DFT results

chalcopyrite BeSiAs2 | PET-OMat-S (machine-learned potential) | single-crystal elastic constant C44 67.67 GPa | Poisson's ratio (Voigt–Reuss–Hill average) 0.209 | polycrystalline longitudinal sound velocity 6.116 km/s | speed of sound (shear waves, polycrystal) 3.709 km/s | θ_D^el 454.4 K